Calculated properties

ullmannite-type PdSbSe / DFT-r2SCAN / median phonon energy weighted by contribution to the resistivity at 77 K 12 meV
hexagonal Hg2Th [P6_3/mmc, No. 194] / PBEsol with spin–orbit coupling / median phonon energy weighted by contribution to the resistivity at 77 K 8.3 meV